Computed values

With HSE06, we obtain for U-site Zr (ZrU) in USi₃ [Pm-3m] (1 in 8) a density of states within about 0.4 eV of the Fermi level of 0.460 states/eV per atom. Calculations on the (100) Pt₂Al surface [Pnma] (10.8 Å film) with LDA yield a work function of 4.99 eV.